Computed values

| Formula | Functional | Δ_rS(298 K, 1 bar) [J/(mol K)] | ZPE contribution to the enthalpy of reaction [kJ/mol] |
|---|---|---|---|
| Al(C2H5)(CH3)Cl + Zn(C2H5)2 → Al(C2H5)2Cl + Zn(C2H5)(CH3) (gas-phase ligand exchange) | ωB97X-D3(BJ) | -6.3 | 0.0 |